Formula  Space group  Theory  Result
YSn2TaN4  P-3m1  r2SCAN+rVV10  atomic volume 15 Å3/atom
BaSrCa2Si2  Pmn21  SCAN  ρ 3.19 g/cc
TaMoCrC  P4mm  DFT (r2SCAN)  atomic volume 13 Å3/atom
MoPt3P5  Pca21  r2SCAN+rVV10  atomic volume 15 Å3/atom